Calculated properties

Within r²SCAN+rVV10, the reaction Al(C2H5)3* → Al vacancy + Al(C2H5)3(g) at a top Al atom (originally bonded to 3 O and 3 F) on fluorinated α-Al2O3 (0001) surface with an F coverage of 15.3 nm⁻² (1.37 nm² cell) (remark: not checked against measurements) is found to have an etch product desorption energy of 0.96 eV.
Within ωB97M-V//r²SCAN+rVV10, the reaction Hf(C2H5)4* → Hf vacancy + Hf(C2H5)4(g) at a top Hf atom (originally bonded to 5 F and 1 O) on amorphous HfO2 with 6.7 F per nm² (1.19 nm² cell) (remark: not checked against measurements; a state may be metastable; one patch of a glass that a learned potential made; the surface is metastable, as it has a lower form) is found to have an etch product desorption energy of 3.37 eV.
The reaction Al(SCH3)3* → Al(SCH3)3(g) at the added Al atom (originally bonded to 5 F) on α-AlF3(01-12) with one added AlF3 unit (1.92 nm² cell) was studied in HSE06-D3(BJ)//r²SCAN+rVV10 (remark: not checked against measurements), where its etch product desorption energy equals 3.67 eV.
Within RPBE//r²SCAN+rVV10, the reaction ZrCl2* + 2 F* → ZrF2Cl2(g) at the added Zr atom (originally bonded to 6 F) on β-ZrF4(100) with one added ZrF4 unit (1.54 nm² cell) (remark: not checked against measurements) is found to have an etch product desorption energy of -0.48 eV.
Within ωB97M-V//r²SCAN+rVV10, the reaction GaI* + 2 F* → Ga vacancy + GaF2I(g) at a top Ga atom (originally bonded to 3 F and 2 O) on fluorinated beta-Ga2O3(010), 11.6 F/nm² (1.37 nm² cell) (remark: not checked against measurements; the surface is metastable, as it has a lower form) is found to have an etch product desorption energy of 4.98 eV.
Within r²SCAN+rVV10, the reaction Ga(CH3)2* + F* → Ga vacancy + GaF(CH3)2(g) at a top Ga atom (originally bonded to 5 F) on GaF3(01-12) at its fivefold site (2.01 nm² cell) (remark: not checked against measurements; a state may be metastable) is found to have an etch product desorption energy of 2.85 eV.